First-principles data

We ran HSEsol on In4SnS8 (space group R3m) and found that its net magnetic moment is 0.00 μB per atom.
When LaAg6Ga2 (space group P4/mmm) is calculated with r²SCAN, with independent particles, the film's extinction coefficient k at 193 nm is 1.65 and the film's refractive index n at 193 nm is 0.95.
We ran r²SCAN with the coupling to phonons on Hf3ZrO (space group Cm, No. 8) and found that its Sommerfeld coefficient γ in r2SCAN is 8.68 mJ/(mol K²).
When In5Te6 (space group C2/m, No. 12) is calculated with r²SCAN+rVV10, the shear modulus is 23 GPa and the Young's modulus is 59 GPa.